With DFT (PBE), we obtain for HfNbSe$_{4}$ in #10 (remark: doubtful: it includes the strain energy of another functional's geometry) an energy of formation of -1.03 eV/atom. Calculations on ZrV$_{2}$H$_{4}$ in #88 with optB86b-vdW yield an energy of formation of -0.35 eV/atom. With DFT (PBE), we obtain for tungsten sulfide selenide in #12 (remark: doubtful: it includes the strain energy of another functional's geometry) an energy of formation of -0.69 eV/atom. Calculations on dicadmium stannate in #55 with DFT (PBE) yield an energy of formation of -1.32 eV/atom. With MACE-MPA-0 (machine-learned potential), we obtain for ZnIn$_{3}$Al$_{6}$ in #1 an energy of formation of 0.10 eV/atom. With PET-OMAD-S+D3(BJ) (machine-learned potential), we obtain for Ga$_{6}$Te$_{2}$SSe$_{3}$ in #150 an energy of formation of -0.45 eV/atom. With r2SCAN meta-GGA, we obtain for rock-salt caesium iodide (remark: doubtful: it includes the strain energy of another functional's geometry) an energy of formation of -1.89 eV/atom. When CsI (Pm-3m) is measured, the formation enthalpy is -83.9 kcal/mol (298 K). Calculations on an isolated sheet of Ge$_{2}$TeS with SevenNet-0 (machine-learned potential) yield an energy of formation of -0.12 eV/atom. With DFT (PBE), we obtain for Bi$_{2}$VSbO$_{8}$ in #2 (remark: doubtful) an energy of formation of -1.54 eV/atom. With DFT (PBE), we obtain for BaNi$_{2}$As$_{2}$ in #12 an energy of formation of -0.64 eV/atom. Calculations on BiSbSTe$_{2}$ in #12 with MACE-MPA-0+D3(BJ) (machine-learned potential) yield an energy of formation of -0.28 eV/atom. Calculations on Mg2PtAg in P4/mmm with DFT (PBEsol) yield an energy of formation of -0.53 eV/atom. With rVV10, we obtain for SnMgTiTe$_{4}$ in #160 an energy of formation of -0.46 eV/atom. Calculations on indium monoantimonide with AM05 (remark: doubtful: it includes the strain energy of another functional's geometry) yield an energy of formation of -0.09 eV/atom. As measured, it has a formation enthalpy of -30.5 kJ/mol (cubic, 298 K). With PET-OMat-S (machine-learned potential), we obtain for Ga6As3PSb2 in P1 an energy of formation of -0.26 eV/atom. Calculations on TiCoSi in #62 with DFT (PBEsol) yield an energy of formation of -0.88 eV/atom.